formula, system, method, remark, energy above the wurtzite phase [meV per formula unit]
layered hexagonal (held flat) Al0.67Sc0.33N with B on 12.5% of the cation sites, "stress-free, one quasi-random Al26Sc16B6N48 cell", r2SCAN+rVV10, not checked against measurements, 210.2
layered hexagonal (held flat) AlN with compensating vacancies on 4.17% of the cation sites and compensating vacancies on 4.17% of the N sites, "stress-free, Al46N46 cell", LDA, not checked against measurements, 107.0